Simulation summary

## Ba2SrBi2 (P-3m1)
GGA-PBEsol results
remark: doubtful: the gap is so narrow that the bands may be crossed or inverted
theoretical band gap: 0.1 eV

## Y5P (R-3m)
N12 results
remark: doubtful: it includes the strain energy of another functional's geometry
formation energy: -0.4 eV/atom

## SnWO4 (I41md)
GGA-PBEsol results
density of states within about 0.4 eV of the Fermi level: 0.432 states/eV per atom

## Ta4Al3Si3 (P2/m), 1/1 superlattice
PET-OMat-S (machine-learned potential) results
bulk modulus: 154 GPa

## TaIr3 (P63/mmc)
r²SCAN results
formation energy: -0.7 eV/atom

## CdGeN2 (I-42d)
DFT-LDA results
electron effective mass: 0.13 m_e

## Ni3Pd3Sn2 (Pmm2), 1/1 superlattice
r²SCAN results
density of states within about 0.4 eV of the Fermi level: 0.680 states/eV per atom

## In2S (Cmcm)
r²SCAN results
density of states within about 0.4 eV of the Fermi level: 0.215 states/eV per atom

## Pd3S (Cmcm)
r²SCAN+SOC results
density of states within about 0.4 eV of the Fermi level: 0.504 states/eV per atom

## CaMgSn2O6 (C2/m), 2/2 superlattice
GGA-PBEsol results
volume: 12 Å³/atom

## MoPdCoNiGe2 (P4mm), 1 + 1 superlattice
PBEsol+DMFT results
largest lasting moment of a d shell in the paramagnet: 0.268 μB
largest instantaneous moment of a d shell: 1.811 μB
mass enhancement of the quasiparticles: 1.356

## CVMo (P3m1), 1/1 superlattice
PET-MAD-S 1.6 (machine-learned potential) results
bulk modulus: 233 GPa

## La2TeSO2 (C2/m), 4/4 superlattice
r²SCAN results
volume: 22 Å³/atom

## MnNiSeS (Pmm2), 1/1 superlattice
optPBE-vdW results
density of states within about 0.4 eV of the Fermi level: 0.763 states/eV per atom

## BaSrCuO3 (Pmmm), 1/1 superlattice
PBEsol+DMFT results
largest lasting moment of a d shell in the paramagnet: 0.293 μB
largest instantaneous moment of a d shell: 0.903 μB
mass enhancement of the quasiparticles: 1.646

## HfTaSi (Pnma)
r²SCAN results
density of states within about 0.4 eV of the Fermi level: 0.499 states/eV per atom